Computed values

crystal	symmetry	theory	remark	result
(110) B2 CoSc surface	-	DFT (r2SCAN)	-	E_surf 1.98 J m⁻²
Ta2Ni9Cu	C2/m	DFT (r2SCAN)	-	width of the spectral range with hyperbolic behavior 0.00 eV; chroma √(a*² + b*²) 4; CIE L* 79; colour coordinate a* 2; b* 3; smallest principal value of ħω_p 3.22 eV
MnSrSeO6	P312	r2SCAN+U	-	lowest zone-center optical phonon frequency 129 1/cm
huntite-type neodymium gallium borate	-	hybrid DFT (HSE06)	4f levels left out	computed smallest direct gap 6.80 eV
WO2F	I4/mcm	PBE0	-	net magnetic moment μ 0.00 μB per atom
Ti2ScN2	C2/m	DFT (r2SCAN)	-	heat of formation -1.68 eV per atom
L12 AgAu3	Pm-3m	DFT (r2SCAN)	-	computed band gap 0.00 eV
(110) ordered Mg0.75Hg0.25O surface	Pmn2_1	r2SCAN+rVV10	-	E_surf 1.34 J m⁻²